HSE06 gives Ge6AsN7 in P31c a net magnetization of 0.00 μ_B/atom. r2SCAN predicts that Pt3Ga2Si4 in Pmmn has a formation energy per atom of -0.55 eV per atom. r2SCAN+rVV10 gives Ti3(BO3)4 in R-3 a V/N of 9.9 Å³/atom. r2SCAN predicts that the (0001) MgHfS2 surface in P63/mmc has a workfunction of 3.75 eV.